Calculated properties

Q: What does HSE06 (partly with r²SCAN force constants) + T-matrix and Boltzmann transport give for interstitial Fe in wurtzite ZnO in P63mc (charge +2, 4 unpaired electrons, no free-carrier scattering, 1e20 defects/cm³, averaged over directions) (remark: the same calculation in r2SCAN missed its lab check on dopants that give free carriers; the defect's scattering is probably a little low; leaves out scattering by the defect's spin or reorientation)?
A: The loss of lattice thermal conductivity (LTC) at 300 K is 47 % and the excess thermal resistivity at 300 K is 17 m K/kW.

Q: What does r²SCAN+rVV10 give for the band of the antisymmetric C-H stretch of CH3 bonded to N (the lower in wavenumber of 2 such; 4 modes per cell) at the reacting site after the step O-SiMe3* + SiH(NMe2)3 → O-SiH(NMe2)2* + SiMe3(NMe2) (earlier: SiMe3(NMe2) binds at O-H and loses NMe2 as HNMe2) on hydroxylated (101) face of α-cristobalite SiO$_{2}$ with 4.9 OH nm⁻² present as single silanols (1.6 nm² cell) (remark: not checked against measurements; the product may have lower forms)?
A: The per-cell infrared absorption intensity for light polarized normal to the surface is 55 km/mol.

Q: What does r²SCAN + T-matrix and Boltzmann transport give for the point defect O$_{\mathrm{Te}}$ in zinc telluride in F-43m (neutral, O relaxed off the site, 1e20 defects/cm³) (remark: this method missed its lab check)?
A: The mean phonon-defect scattering rate at 0.5 THz (mass perturbation only) is 0.063 ns⁻¹, the mean phonon-defect scattering rate at 1 THz (mass perturbation only) is 1.1 ns⁻¹, the mean phonon-defect scattering rate at 1.5 THz (mass perturbation only) is 8.1 ns⁻¹ and the mean phonon-defect scattering rate at 2 THz (mass perturbation only) is 31 ns⁻¹.

Q: What does LAK with a full core hole on r²SCAN geometries give for an O atom (neighbours Ga at 1.77 Å (which has 4 O), Ga at 1.79 Å (4 O); 2.46 Å from the defect) at an O vacancy (charge 0; the missing O was bonded to 1 In, 2 Ga and 1 Zn; nearest metals Ga at 1.6 Å, In at 2.1 Å, Ga at 2.2 Å, Zn at 2.5 Å and Ga at 2.9 Å) in InGaZnO$_{4}$ in a low-density amorphous state at 4.75 g/cm³ (remark: such values missed their lab check; a learned potential made the glass)?
A: The O K-edge XAS onset shift vs. the same atom in the defect-free structure is -1.08 eV and the centre-of-gravity shift of the O K-edge absorption spectrum with respect to the same atom in the defect-free cell is -0.27 eV.

Q: What does LAK on r²SCAN geometries give for a Ga atom (bonded to 4 O; 3.36 Å from the defect) at interstitial H (charge -1; as a hydroxyl; nearest metals Ga at 2.2 Å, Zn at 2.5 Å, Ga at 2.5 Å, Ga at 2.7 Å and Ga at 3.1 Å) in a-Ga-Zn-O (cation ratio Ga:Zn = 5:1) (remark: such values missed their lab check; a learned potential made the glass; metals trap two of the electrons; includes a lasting rearrangement of the glass)?
A: The NQCC C_Q for Ga-71 is 8.6 MHz.

Q: What does ωB97M-V//ωB97X-D3(BJ) give for the reactant complex of the gas-phase ligand exchange HfI4 + Ga(CH3)3 → Hf(CH3)I3 + Ga(CH3)2I (singlet) (remark: not checked against measurements)?
A: The enthalpy at 298 K with respect to the infinitely separated reactants is -39.9 kJ/mol.

Q: What does r2SCAN give for interstitial Ni in amorphous HfAl$_{2}$O$_{5}$ (charge +1, mean over cells' lowest sites) (remark: a learned potential made the glass)?
A: The Bader charge of Ni is 0.73 e and the total spin moment M$_{tot}$ is 1 μB.

Task: estimate the PBEsol on HSE06 geometries result for the point defect Cr$_{\mathrm{Zr}}$ in monoclinic zirconia (charge 0, spin 1, about C1 symmetry, nucleus: O with 1 Cr at 1.80 Å and 2 Zr at 2.15 to 2.20 Å, 1.8 Å from the atom with the most spin).
Answer: ¹⁷O A$_{iso}$ 3.93 MHz, uniaxial hyperfine constant b of the oxygen-17 nucleus (A∥ = a + 2b) -5.59 MHz, eQV_zz/h at the ¹⁷O nucleus -2.57 MHz and site spin magnetisation (Voronoi-cell integration) -0.002 electrons

Task: estimate the HSE06 on r²SCAN geometries result for an O atom (neighbours Ga at 1.83 Å (which has 4 O), Ga at 1.84 Å (4 O), Zn at 1.94 Å (4 O); 2.24 Å from the defect) at an O vacancy holding one H (charge +1; as H on metal; the missing O was bonded to 2 Ga and 1 Zn; nearest metals Ga at 1.6 Å, Zn at 2.4 Å, Ga at 2.4 Å, Ga at 3.1 Å and Ga at 3.1 Å) in amorphous Ga-Zn oxide (Ga:Zn = 2:1) (remark: such values missed their lab check; a learned potential made the glass).
Answer: nuclear quadrupole coupling constant C_Q of ¹⁷O 5.99 MHz and asymmetry parameter of the nuclear quadrupole interaction 0.47

Q: What does RPBE on rescaled rev-vdW-DF2 geometries give for F penetration into Mo(111) (the most weakly bound atom of an adsorbed layer of 5.8 F atoms/nm² (3 per cell), with the others left on the surface, from its most stable site on the surface to that up to 2.15 Å deep) (remark: not checked against measurements; metastable, as a structure with another adatom moved lies lower; a lower route may have been missed)?
A: The E$_{a}$ (overall, without ZPE) is 5.84 eV.

Task: estimate the HSE06 on r²SCAN geometries result for an In atom (bonded to 6 O; 3.95 Å from the defect) at an O vacancy holding one H (charge -1; as H on metal; the missing O was bonded to 2 In, 1 Ga and 1 Zn; nearest metals Zn at 1.8 Å, Ga at 2.0 Å, In at 2.2 Å, In at 2.6 Å and In at 3.3 Å) in a-InGaZnO (In:Ga:Zn = 3:2:1) (remark: such values missed their lab check, which had only other elements; a learned potential made the glass; it may ionize in a larger cell; metals trap two of the electrons, and in HSE06 such forms are almost never as stable as charge +1; includes a lasting rearrangement of the glass).
Answer: nuclear quadrupole interaction constant C_Q(¹¹⁵In) 152 MHz

Q: What does HSE06 ΔSCF on r²SCAN geometries give for an O atom (neighbours Ga at 1.81 Å (which has 4 O), Ga at 1.92 Å (5 O), In at 2.22 Å (5 O); 3.31 Å from the defect) at an O vacancy holding one H (charge -1; as H on metal; the missing O was bonded to 3 In and 1 Ga; nearest metals Ga at 1.5 Å, In at 2.4 Å, In at 2.4 Å, In at 2.5 Å and Ga at 3.6 Å) in a-In-Ga-O (cation ratio In:Ga = 1:1) (remark: not checked against measurements; a learned potential made the glass; it may ionize in a larger cell; metals trap two of the electrons, and in HSE06 such forms are almost never as stable as charge +1; without the cell's charged background, about 0.2 eV higher per unit of positive charge)?
A: The XPS chemical shift ΔE$_{b}$ of the O 1s level relative to its mean in the defect-free film is -0.84 eV.

Q: What does LDA give for a bilayer of GaSe-type GaInSe2 (Se-Ga-In-Se from the bottom) on ZrSe2 in AbC AccA stacking (sites lettered from the bottom, anions in capitals, strained to a common lattice) (remark: not checked against measurements)?
A: The valence band edge E$_{v}$ relative to the vacuum above the top surface is -6.021 eV and the CBM energy referenced to the top-surface vacuum level is -5.591 eV.

Task: estimate the B3LYP-D4/C-PCM result for the first transition state in the aqueous cleavage of the Zr-N bond of ZrF3-NH2 (a cluster model of the oxidised surface of a nitride of Zr) by H2O2 (keeping its O-O bond) (3 further explicit waters, etchant at 1 mol/L, a path on which the metal first binds the new group; at this point: Zr-O forms).
Answer: internuclear distance of the scissile Zr–N bond to the leaving group 2.395 angstrom, imaginary frequency (absolute value) 88 cm-1, forming Zr–O bond distance 2.984 angstrom and angle between the forming bond and the leaving-group bond 126 °

Task: estimate the TASK result for a C vacancy with added 4 H near the interface of nitrided SiO2 on the polar faces of 4H-SiC (3.8 Å into the 4H-SiC from interface 1, the Si face, (0001), of 4H-SiC against nitrided SiO2) (remark: one site in one model; a metastable level in HSE06; the same calculation in HSE06 missed its lab check).
Answer: trap energy E$_{T}$ − E$_{V}$ for the +2/+1 transition, with E$_{V}$ of 4H-SiC 1.29 eV

Q: What does RPBE//rev-vdW-DF2 give for the reaction HI* → H* + I* on Ru(0001) precovered with 1.3 cod per nm² (1.59 nm² cell, cod: 1,5-cyclooctadiene) (remark: the clean surface's value is doubtful; the saddle is mainly another motion than the bond's breaking; the clean surface's cell may differ in width)?
A: The change in transition-state energy from the clean surface, with both energies relative to the gas is 0.21 eV.

Task: estimate the HISS result for a vacancy of O in MgO in Fm-3m (net spin 0 μB at charge +2 and 1 μB at charge +1) (remark: such values missed their lab check).
Answer: FWHM at 0 K of the luminescence from electron capture by a centre of charge +2 0.72 eV and PL band width W(0 K) for hole capture by the +1 state 0.71 eV

Q: What does r²SCAN + T-matrix and Boltzmann transport give for Ni on In's site in zinc-blende InP in F-43m (charge -1, 2 unpaired electrons, no free-carrier scattering) (remark: this method missed its lab check on dopants that give free carriers; the defect's scattering is probably a little low; leaves out scattering by the defect's spin or reorientation)?
A: The defect concentration n$_{d}$ that lowers κ$_{L}$ by 10% at 300 K is 1.1e+18 cm^-3 and the defect concentration n$_{d}$ that lowers κ$_{L}$ by 50% at 300 K is 2.1e+19 cm^-3.

Q: What does r²SCAN on HSE06 geometries give for the point defect Sc$_{\mathrm{Si}}$ in 4H-silicon carbide (4H polytype, charge 0, spin 1/2, on the quasi-cubic site of Si, about Cs symmetry, nucleus: C with 4 Si at 1.87 to 1.89 Å, 2.95 Å from the atom with the most spin, mean of 2 alike)?
A: The site spin magnetisation (Voronoi-cell integration) is 0.017 electrons.

Task: estimate the r²SCAN molecular dynamics result for one impact of a neutral 5 eV H atom on WSe$_{2}$ in the monolayer limit (incident along the normal, aimed at a point 0.1 Å from the highest W atom, on a line that passes 1.84 Å from Se at the top and 1.87 Å from Se at the top, slab at 0 K, depths below the host's highest atom, negative above it) (remark: one trajectory, not a mean).
Answer: projectile's kinetic energy 12.1 fs into the simulation 1.66 eV, projectile's kinetic energy 14.5 fs into the simulation 4.28 eV, projectile's kinetic energy 16.7 fs into the simulation 4.52 eV, projectile's kinetic energy 18.8 fs into the simulation 4.85 eV, projectile's kinetic energy 20.9 fs into the simulation 4.91 eV and projectile's kinetic energy 23 fs into the simulation 4.88 eV

Task: estimate the DD-r²SCAN result for Si$_{\mathrm{Al}}$-Ge$_{\mathrm{Al}}$ in alpha-alumina (in its lowest form at each charge) (remark: the pair may not be bound; not checked against measurements).
Answer: min eig(P$_{ij}$), elastic dipole tensor, q = +2, E$_{F}$ − E$_{VBM}$ = 0 (positive for expansion) -6.9 eV, P$_{2}$ (principal elastic dipole components ordered P$_{1}$ ≤ P$_{2}$ ≤ P$_{3}$, positive = expansive), q = +2, E$_{F}$ = E$_{VBM}$ -6.8 eV and maximum principal elastic dipole, charge +2, E$_{F}$ − E$_{VBM}$ = 0 (positive for expansion) 10.1 eV

Q: What does a mean-field microkinetic model on RPBE//rev-vdW-DF2 (worse than guessing on published processes) give for thermal ALD of MoSi2 on Mo/Si-terminated tetragonal MoSi2(110) from Mo(PF3)6, then SiH2I2 (doses: 10 Pa for 2 s then 100 Pa for 10 s, with 5 s purges) (remark: this model missed its lab check; no growth of MoSi2; that may be false, as this functional puts deposition too far uphill)?
A: The net Mo gain per ALD cycle at a substrate temperature of 100 °C is 0.00 atoms/nm², the net Si gain per ALD cycle at a substrate temperature of 100 °C is 0.00 atoms/nm², the net Mo gain per ALD cycle at a substrate temperature of 200 °C is 0.00 atoms/nm², the net Si gain per ALD cycle at a substrate temperature of 200 °C is 0.00 atoms/nm², the net Mo gain per ALD cycle at a substrate temperature of 300 °C is 0.00 atoms/nm² and the net Si gain per ALD cycle at a substrate temperature of 300 °C is 0.00 atoms/nm².

Task: estimate the r²SCAN with HSE06 band edges result for the point defect C$_{\mathrm{i}}$ in trigonal yttrium oxyfluoride (in the growth that favours it most, with chemical potentials relative to the elements of 0 eV for C) (remark: a lower state may be missing; an unsure finite-size correction; not checked against measurements).
Answer: charge-state -4 formation energy (E$_{F}$ at the VB maximum) 25.76 eV

Task: estimate the rev-vdW-DF2//r²SCAN+rVV10 result for the reaction O-H* + Zr(NMe2)4 → O-Zr(NMe2)3* + HNMe2 (first ligand exchange) on hydroxylated bixbyite In$_{2}$O$_{3}$(111) with 3.4 bridging OH/nm² (1.78 nm² cell) (remark: r2SCAN+rVV10 missed its lab check on barriers; a barrierless path may exist).
Answer: activation barrier from the adsorbed state 0.05 eV, ΔE$_{TS}$ with reactants at infinite separation as reference -1.75 eV, energy barrier of the reverse surface reaction, from adsorbed products 0.47 eV and E$_{a}$,overall incl. desorption (largest energy increase from any state to a later one) 0.70 eV